Computed values

* SiH2Cl2 adsorbed on CsCl-type RuSi(110), Ru/Si termination, Cl precoverage 7.2 nm⁻², surface cell area 0.97 nm²: rev-vdW-DF2 (remark: a rough estimate, and no saddle) molecular penetration barrier of the covering layer, gas-phase reference 0.16 eV
* Ru(EtCp)(dmpd) adsorbed on Ru(10-15) precovered with 5.9 NH per nm², 1.69 nm² cell, dmpd: 2,4-dimethylpentadienyl: RPBE//rev-vdW-DF2 (remark: the search may have missed a lower arrangement of the layer; a rough estimate, and no saddle; the path's top lies elsewhere) molecular penetration barrier of the covering layer, gas-phase reference 3.64 eV